DFT results

WC gives Cr substituting for Mo in monoclinic La2MoO6 (lanthanum molybdenum oxide) [P2_1/c, #14] (1-in-4 replacement) a theoretical HOMO-LUMO gap of 1.126 eV.
HSE06 predicts that a neutral H interstitial in orthorhombic LiH2SeI [Pmma, #51] (vs. pure elements, 40 atoms/cell) (remark: doubtful: it includes the strain energy of another functional's geometry) has a defect formation energy of 1.3 eV.
r²SCAN predicts that orthorhombic ordered SrTe2.5Se0.5 [Cmm2, #35] has a V/N of 33 A^3/atom.
GGA-PBEsol predicts that the (001) surface of monoclinic Ni-Cu compound Ni3Cu4 [C2/m, #12] (t_film = 5.2 Å) has a net magnetic moment μ of 0.2 μ_B/atom.
HSEsol predicts that rhombohedral Ni-Cu-Al compound NiCu3Al3 [R3m, #160] has a theoretical band gap of 0.0 eV.
GW (G0W0@r2SCAN) gives monoclinic K2PdHg2Cl8 (potassium palladium mercury chloride) [C2/m, #12] a theoretical band gap of 4.4 eV.
r²SCAN gives cubic Pt-Ag compound PtAg3 [Pm-3m, #221] a formation energy of 0.0 eV atom⁻¹.
HSE06 gives C substituting for N in Ti3ZnN [Cmcm] (1 in 6) a D(E) averaged from about 0.4 eV below to about 0.4 eV above EF of 0.457 states/eV per atom.
MACE-MPA-0 (machine-learned potential) gives a neutral Sb vacancy (site 1 of 5) in Ga8As3Sb5 [Pm] (32-atom cell, from the pure elements) (remark: doubtful: a label or description may not fit the structure that was computed) a defect formation energy of 1.8 eV.
PBEsol+DMFT gives the (10-11) surface of rhombohedral Fe-Ni compound Fe4Ni [R-3m, #166] (t_film = 4.2 Å) a largest lasting magnetic moment of any d shell in the paramagnetic regime of 2.628 Bohr magnetons and a highest instantaneous on-site magnetic moment of the d electrons of 2.808 Bohr magnetons.
r²SCAN gives monoclinic ordered ZnS0.4Se0.2Te0.4 [Cm, #8] a unit-cell parameter a of 13.47 Å, a unit-cell parameter b of 4.063 Å and a cell parameter along the c axis of 9.917 Å.
r2SCAN+D3(BJ)-ATM predicts that the (110) surface of tetragonal Ca4Al2N (calcium aluminum nitride) [I4_1/amd, #141] (t_film = 8.5 Å) has a D(E) averaged from about 0.2 eV below to about 0.2 eV above EF of 0.399 states/eV per atom.